Computed values

DFT (LDA) predicts that CdTe [P63/mmc] has a transverse elastic wave velocity in the polycrystal of 1.429 km/s and a Debye temperature from elastic constants of 160.9 K. Experimentally, CdTe (cubic, F-43m) has a Debye temperature of 160 K. Experimentally, CdTe (zincblende, F-43m) has a transverse speed of sound of 1.7 km/s (300 K).